With r2SCAN, we obtain for ScCo₂ (P6₃/mmc) a mean Bader charge on scandium atoms of 1.47 e and a mean Bader charge on cobalt atoms of -0.74 e. With r2SCAN+U, we obtain for BaMn3(BO3)4 (R32) a free-carrier plasma frequency of 0.92 eV, a root-mean-square Fermi velocity of 1.59 ×10⁵ m/s, a product of resistivity and mean free path of 96.4 ×10⁻¹⁶ Ω m², a lowest plasma frequency ωp of 0.80 eV, a largest principal plasma frequency of 1.13 eV and a resistivity scaling figure of merit ρλ for the best axis of 64.2 ×10⁻¹⁶ Ω m². With r2SCAN, we obtain for Y₂PdPt₃Al₄ (P-4m2) an average volume per atom of 18.3 Å³/atom. Calculations on Ni₄PdPt (Pmmm) with r2SCAN yield a Pd magnetic moment of 0.30 μ_B and a Pt magnetic moment of 0.38 μ_B.